First-principles data

compound, case, method, E_f (unrelaxed) [eV], ΔM_tot [Bohr magnetons]
zircon-type ScVO4, "neutral vanadium vacancy, μ_V at the V-rich limit", r²SCAN, 16.75, 1